Task: estimate the r²SCAN+rVV10 result for the calcium zinc gallium germanide CaZnGa2Ge [I-4m2].
Answer: magnetic moment per atom 0.0 μ_B/atom

Task: estimate the DFT-HSE06 result for CdCu2GeTeSe3 [Cm].
Answer: ΔEf -0.4 eV/atom

Q: What does the study of a defect (r²SCAN, against HSE06's band edges) give for carbon at an interstitial site in gallium tin oxide Ga4SnO8 [C2/m]?
A: The defect formation enthalpy at mid-gap EF under the growth conditions most favourable to the defect is 1.71 eV and the ΔEf of the interstitial (EF at mid-gap, μ of the pure element) is 1.71 eV.

Task: estimate the DFT-r2SCAN result for the zinc titanium niobium oxide ZnTiNb2O8 [Cm].
Answer: bulk modulus 182 GPa